Computed values

According to rev-vdW-DF2, an ordered monolayer of the amine C10H6F17N (R-NH2 → RNH2*, R = 1H,1H,2H,2H-perfluorodecyl) on bare tetragonal SrTiO3(001), SrO-ended (molecules packed at 1.65 per nm², 1 to a cell) has a number of gauche dihedrals in the tail chains of 1 per cell, a mean count of surface attachment bonds of 2 per molecule, a molecule–substrate bond length d(N–Sr) of 2.72 Å and a molecule–substrate bond length d(F–Sr) of 2.98 Å.
According to HSE, Sb-site Pt (Pt_Sb) in orthorhombic Sb2Se3 (4c site, 6-fold coordinated by selenium, average site–Se distance 2.95 Å) (remark: spin-orbit coupling matters here, and is left out; less sure for a partly filled d or f shell; a charge may not be stable) has a (−1/−3) level relative to the valence band maximum of 1.29 eV and a (−1/−3) level's depth below the conduction band minimum of 0.16 eV.